Cu on Be's site in zinc-blende BeSe [F-43m] was studied in r2SCAN with HSE06 band edges (remark: further charges may be stable), where its zero phonon line (electron capture at charge 0) equals 1.84 eV, its relaxation energy (electron capture at charge 0) equals 0.21 eV, its mean phonon energy (electron capture at charge 0) equals 61 meV, its lower bound on the Huang Rhys factor (electron capture at charge 0) equals 3.5, its classical barrier to nonradiative capture (electron capture at charge 0) equals 3.10 eV and its emission peak if radiative (electron capture at charge 0) equals 1.63 eV.

Interstitial S in 1T-HfS2 [P-3m1] was studied in r2SCAN+rVV10 with HSE06 band edges, where its zero phonon line (electron capture at charge +1) equals 1.69 eV, its relaxation energy (electron capture at charge +1) equals 1.01 eV, its emission peak if radiative (electron capture at charge +1) equals 0.68 eV and its emission width at 300 K (electron capture at charge +1) equals 0.54 eV.

Li on Zn's site in Sr3ZnPtO6 [R-3c] was studied in r2SCAN with HSE06 band edges (remark: further charges may be stable), where its zero phonon line (electron capture at charge 0) equals 3.54 eV, its relaxation energy (electron capture at charge 0) equals 0.68 eV, its mean phonon energy (electron capture at charge 0) equals 66 meV, its lower bound on the Huang Rhys factor (electron capture at charge 0) equals 10.4, its classical barrier to nonradiative capture (electron capture at charge 0) equals 3.00 eV and its emission peak if radiative (electron capture at charge 0) equals 2.86 eV.

P on Si's site in Cu2MgSiS4 [Pmn21] was studied in r2SCAN with HSE06 band edges, where its zero phonon line (hole capture at charge 0) equals 1.70 eV, its relaxation energy (hole capture at charge 0) equals 0.46 eV, its mean phonon energy (hole capture at charge 0) equals 35 meV, its lower bound on the Huang Rhys factor (hole capture at charge 0) equals 13.2, its classical barrier to nonradiative capture (hole capture at charge 0) equals 0.83 eV and its emission peak if radiative (hole capture at charge 0) equals 1.24 eV.

A Ga substitutional on Ge (Ga_Ge) in Ge4Se3S [P-1, triclinic] (Wyckoff 2i, at 0.24 0.87 0.38 in direct coordinates) was studied in r2SCAN+rVV10 with HSE06 band edges, where its zero phonon line (electron capture at charge 0) equals 1.00 eV, its relaxation energy (electron capture at charge 0) equals 0.32 eV, its mean phonon energy (electron capture at charge 0) equals 22 meV, its lower bound on the Huang Rhys factor (electron capture at charge 0) equals 14.4, its classical barrier to nonradiative capture (electron capture at charge 0) equals 0.36 eV and its emission peak if radiative (electron capture at charge 0) equals 0.68 eV.

A missing Al atom (v_Al) in La3ZnAlS7 [P63, hexagonal] was studied in r2SCAN with HSE06 band edges (remark: further charges may be stable), where its zero phonon line (hole capture at charge 0) equals 1.71 eV and its relaxation energy (hole capture at charge 0) equals 1.16 eV.

Within r2SCAN with HSE06 band edges, a Zr substitutional on La (Zr_La) in LaVO4 [P21/c, monoclinic] (remark: further charges may be stable) is found to have a zero phonon line (hole capture at charge 0) of 3.93 eV, a relaxation energy (hole capture at charge 0) of 1.08 eV, a mean phonon energy (hole capture at charge 0) of 76 meV, a lower bound on the Huang Rhys factor (hole capture at charge 0) of 14.2, a classical barrier to nonradiative capture (hole capture at charge 0) of 1.88 eV and an emission peak if radiative (hole capture at charge 0) of 2.85 eV.

Within r2SCAN with HSE06 band edges, a S-on-In antisite defect (S_In) in InPS4 [I-4, tetragonal] is found to have a zero phonon line (electron capture at charge 0) of 2.14 eV, a relaxation energy (electron capture at charge 0) of 0.71 eV, a mean phonon energy (electron capture at charge 0) of 36 meV, a classical barrier to nonradiative capture (electron capture at charge 0) of 0.72 eV, an emission peak if radiative (electron capture at charge 0) of 1.43 eV and an emission width at 300 K (electron capture at charge 0) of 0.48 eV.

H in an interstitial position (H_i) in CaSeO4 [I41/a, tetragonal] was studied in r2SCAN with HSE06 band edges, where its zero phonon line (hole capture at charge 0) equals 3.24 eV, its relaxation energy (hole capture at charge 0) equals 1.93 eV, its mean phonon energy (hole capture at charge 0) equals 48 meV, its lower bound on the Huang Rhys factor (hole capture at charge 0) equals 40.3, its classical barrier to nonradiative capture (hole capture at charge 0) equals 0.22 eV and its emission peak if radiative (hole capture at charge 0) equals 1.31 eV.

Within r2SCAN with HSE06 band edges, a K substitutional on Ba (K_Ba) in BaGeF6 [R-3m, rhombohedral] (remark: further charges may be stable) is found to have a zero phonon line (electron capture at charge 0) of 6.53 eV, a relaxation energy (electron capture at charge 0) of 2.33 eV, a mean phonon energy (electron capture at charge 0) of 39 meV, a lower bound on the Huang Rhys factor (electron capture at charge 0) of 59.7, a classical barrier to nonradiative capture (electron capture at charge 0) of 1.90 eV and an emission peak if radiative (electron capture at charge 0) of 4.21 eV.

Within r2SCAN with HSE06 band edges, a missing O atom (v_O) in Pr5Si2O8(SeO3)3F [P-1, triclinic] (Wyckoff 2i, at 0.35 0.69 0.32 in direct coordinates) (remark: further charges may be stable) is found to have a zero phonon line (hole capture at charge 0) of 3.19 eV, a relaxation energy (hole capture at charge 0) of 1.16 eV, a mean phonon energy (hole capture at charge 0) of 55 meV, a lower bound on the Huang Rhys factor (hole capture at charge 0) of 21.1, a classical barrier to nonradiative capture (hole capture at charge 0) of 0.89 eV and an emission peak if radiative (hole capture at charge 0) of 2.03 eV.

A Fe substitutional on Na (Fe_Na) in NaPbB5O9 [P21/c, monoclinic] was studied in r2SCAN with HSE06 band edges (remark: further charges may be stable), where its zero phonon line (hole capture at charge 0) equals 3.96 eV, its relaxation energy (hole capture at charge 0) equals 1.11 eV, its mean phonon energy (hole capture at charge 0) equals 73 meV, its classical barrier to nonradiative capture (hole capture at charge 0) equals 1.82 eV, its emission peak if radiative (hole capture at charge 0) equals 2.84 eV and its emission width at 300 K (hole capture at charge 0) equals 0.71 eV.

A N substitutional on O (N_O) in Ag2SO3 [P21/c, monoclinic] (on the 4e position, fractional coordinates 0.16, 0.62, 0.13) was studied in r2SCAN with HSE06 band edges, where its zero phonon line (electron capture at charge 0) equals 2.36 eV, its relaxation energy (electron capture at charge 0) equals 0.34 eV, its mean phonon energy (electron capture at charge 0) equals 61 meV, its lower bound on the Huang Rhys factor (electron capture at charge 0) equals 5.6, its classical barrier to nonradiative capture (electron capture at charge 0) equals 3.04 eV and its emission peak if radiative (electron capture at charge 0) equals 2.02 eV.

Within r2SCAN with HSE06 band edges, a Co substitutional on Zn (Co_Zn) in CaZn2As2 [P-3m1, trigonal] is found to have a zero phonon line (electron capture at charge 0) of 0.77 eV, a relaxation energy (electron capture at charge 0) of 0.17 eV, a mean phonon energy (electron capture at charge 0) of 23 meV, a lower bound on the Huang Rhys factor (electron capture at charge 0) of 7.2, a classical barrier to nonradiative capture (electron capture at charge 0) of 0.54 eV and an emission peak if radiative (electron capture at charge 0) of 0.60 eV.

A Ti substitutional on Ta (Ti_Ta) in MgTa2O6 [P42/mnm, tetragonal] was studied in r2SCAN with HSE06 band edges (remark: further charges may be stable), where its zero phonon line (electron capture at charge 0) equals 3.79 eV, its relaxation energy (electron capture at charge 0) equals 1.35 eV, its mean phonon energy (electron capture at charge 0) equals 54 meV, its lower bound on the Huang Rhys factor (electron capture at charge 0) equals 25.1, its classical barrier to nonradiative capture (electron capture at charge 0) equals 1.10 eV and its emission peak if radiative (electron capture at charge 0) equals 2.44 eV.

A missing Hg atom (v_Hg) in MgHg2Te3 [Cmc21, orthorhombic] was studied in r2SCAN+rVV10 with HSE06 band edges, where its zero phonon line (hole capture at charge +1) equals 0.68 eV and its relaxation energy (hole capture at charge +1) equals 0.61 eV.